Computed values

Q: What does r2SCAN+rVV10 give for Ce2 K3 Np1 Se6 (No. 12)?
A: The conduction-band density-of-states effective mass is 2.9 m_e, the electron effective density of states (Nc) at room temperature is 1.2e+20 cm⁻³, the energy of the next same-spin conduction band above the lowest conduction band is 0.00 eV, the separation between the spin-up and spin-down conduction band minima is 0.28 eV, the hole DOS mass m_dh is 17 m_e and the N_V (300 K) is 1.8e+21 cm⁻³.

Q: What does r2SCAN+U+rVV10 give for Fe2 I8 Zr1 (No. 12)?
A: The conduction-band density-of-states effective mass is 7.1 m_e, the electron effective density of states (Nc) at room temperature is 4.8e+20 cm⁻³, the energy of the next same-spin conduction band above the lowest conduction band is 0.18 eV, the hole effective mass is 2.2 m_e, the hole DOS mass m_dh is 3.2 m_e and the N_V (300 K) is 1.4e+20 cm⁻³.

Q: What does DFT (r2SCAN) give for Cs2 Np1 O6 Tl3 (No. 12)?
A: The conduction-band density-of-states effective mass is 36 m_e, the electron effective density of states (Nc) at room temperature is 5.5e+21 cm⁻³, the CB1–CB2 separation is 0.67 eV, the hole effective mass is 1.4 m_e, the hole DOS mass m_dh is 1.6 m_e and the N_V (300 K) is 5.3e+19 cm⁻³.

Q: What does DFT (r2SCAN) give for Na1 O2 Sb1 (No. 15)?
A: The conduction-band density-of-states effective mass is 0.45 m_e, the electron effective density of states (Nc) at room temperature is 7.6e+18 cm⁻³, the CB1–CB2 separation is 1.59 eV, the hole effective mass is 1.3 m_e, the hole DOS mass m_dh is 2.3 m_e and the N_V (300 K) is 8.5e+19 cm⁻³.

Q: What does DFT (r2SCAN) give for Ba2LuRuO6 (Fm-3m)?
A: The conduction-band density-of-states effective mass is 1.5 m_e, the electron effective density of states (Nc) at room temperature is 4.4e+19 cm⁻³, the energy of the next same-spin conduction band above the lowest conduction band is 0.51 eV, the hole effective mass is 3.2 m_e, the hole DOS mass m_dh is 3.9 m_e and the N_V (300 K) is 1.9e+20 cm⁻³.

Task: estimate the DFT (r2SCAN) result for orthorhombic Eu2TiO5.
Answer: conduction-band density-of-states effective mass 10 m_e, electron effective density of states (Nc) at room temperature 8.4e+20 cm⁻³, energy of the next same-spin conduction band above the lowest conduction band 0.00 eV, separation between the spin-up and spin-down conduction band minima 2.73 eV, hole effective mass 6.0 m_e and hole DOS mass m_dh 4.6 m_e

Task: estimate the r2SCAN+rVV10 result for β-K2Te2 (P63/mmc).
Answer: conduction-band density-of-states effective mass 0.44 m_e, electron effective density of states (Nc) at room temperature 7.4e+18 cm⁻³, CB1–CB2 separation 1.12 eV, hole effective mass 1.2 m_e, hole DOS mass m_dh 1.9 m_e and N_V (300 K) 6.8e+19 cm⁻³

Q: What does r2SCAN+rVV10 give for C2H10Cl2N2 (No. 14)?
A: The conduction-band density-of-states effective mass is 1.2 m_e, the electron effective density of states (Nc) at room temperature is 3.4e+19 cm⁻³, the CB1–CB2 separation is 0.52 eV, the hole effective mass is 1.7 m_e, the hole DOS mass m_dh is 1.8 m_e and the N_V (300 K) is 6.1e+19 cm⁻³.